wurtzite GaN, (F_N + In_Ga) complex, charge +1, spin 1/2, about Cs symmetry, nucleus: Ga with 4 N at 1.93 to 1.95 Å, 3.26 Å from the atom with the most spin, mean of 2 alike by r2SCAN on HSE06 geometries (remark: this charge is never the stable one; the sign means little, as η is near 1) => C_Q(⁶⁹Ga) 3.73 MHz
beta-Ga2O3, (Si_Ga + Zn_Ga) complex, charge +1, spin 1/2, on the Ga site with 4 O at a mean 1.84 Å and the Ga site with 4 O at a mean 1.84 Å, about C1 symmetry, nucleus: Ga with 6 O at 1.93 to 2.07 Å, 2.03 Å from the atom with the most spin by HSE06 => C_Q(⁶⁹Ga) 11.6 MHz, η_EFG 0.86, net unpaired spin inside the atomic Voronoi polyhedron -0.006 electrons, s-projected spin magnetization within the atom's PAW sphere -0.003 electrons, local p-channel spin population (PAW-sphere projection) -0.005 electrons